Computed values

compound, symmetry, case, theory, remark, result
ordered Sn0.5Ge0.5O2, "P2/c, no. 13", "neutral v_O (next to 2 Ge and 1 Sn), 24-atom cell, from the pure elements", GGA-PBEsol, -, formation energy 3.75 eV
iron dichloride (FeCl2), "P42/mnm, no. 136", "(100) slab, 14.9 Å film", PW91, not the ground state, net magnetic moment 1.33 μB per atom